When LaAu2Ge2 (I4/mmm) is calculated with WC, the enthalpy of formation is -0.66 eV atom⁻¹.

We ran DFT (PBEsol) on Mo8Si3Ge (P422) and found that its longitudinal acoustic velocity (polycrystalline average) is 6.720 km/s, its isotropic aggregate VS is 3.521 km/s and its Debye characteristic temperature from elastic data is 481.6 K.

When GeZr2TiO8 (Cmm2, orthorhombic) (fixed HfZr2TiO8 cell) is calculated with HSE06 hybrid DFT, the calculated band gap is 3.68 eV.

We ran DFT-LDA on La2Zr2O5Te2 (I4/mmm, tetragonal) and found that its calculated band gap is 0.76 eV.